Simulation summary

Formula  Space group  Method  Result
LuCuSn  F4̄3m, cubic  PBE  E_f -0.54 eV atom⁻¹
PtBr₄  P2₁/c, monoclinic  HSE06  computed direct band gap 1.97 eV
BaHgPb  P3m1, trigonal  r²SCAN  magnetic moment per atom 0.00 μ_B/atom
Lu₂BiO₂  I4/mmm, tetragonal  r²SCAN  magnetic moment per atom 0.00 μ_B/atom